Calculated properties

CaAu2Ga3 (space group C2/m) by DFT-r2SCAN => spectral width of the hyperbolic regime 0.00 eV, mean interband ε″ (800–2500 nm) 53
Ba2FeScAsO3 (space group No. 129) by DFT-r2SCAN => energy above the convex hull 0.0 meV atom⁻¹, atomisation energy per atom 5.56 eV/atom, crystallographic density D_x 5.71 g/cc
K4Tb3YS8 (space group R-3m) by r2SCAN+rVV10 => ab-plane hole mass 0.62 m0, effective hole mass along the crystallographic c axis 3.6 m0
ordered Ba1.5Ca0.5Sn (space group No. 72) by DFT-r2SCAN => heat of formation -0.74 eV/atom